We ran r2SCAN+rVV10 on the reaction O-H* + MoCl5 → O-MoCl4* + HCl at a full inhibitor layer of CF3COOH (bound by CF3COOH + OH* → C2O2F3* + H2O; 3.4 per nm²), less one molecule per cell, on amorphous SiO2 surface with an OH density of 4.1 nm⁻² (1.45 nm² cell) (remark: one patch of a glass that a learned potential made; the slab has a lower form) and found that its reacting H-Cl distance at the transition state is 1.43 Å, its reacting Mo-O distance at the transition state is 2.02 Å, its reacting O-H distance at the transition state is 1.35 Å and its reacting Mo-Cl distance at the transition state is 2.63 Å.
When the reaction O-H* + MoCl5 → O-MoCl4* + HCl at a full inhibitor layer of ethanethiol (bound by EtSH + OH* → C2H5S* + H2O; 4.5 per nm²) on amorphous Al2O3 with 7.2 OH per nm² (1.11 nm² cell) is calculated with r2SCAN+rVV10 (remark: an unconfirmed saddle; one patch of a glass that a learned potential made; the slab has a lower form), the reacting H-Cl distance at the transition state is 1.50 Å, the reacting Mo-O distance at the transition state is 1.92 Å, the reacting O-H distance at the transition state is 1.27 Å and the reacting Mo-Cl distance at the transition state is 2.97 Å.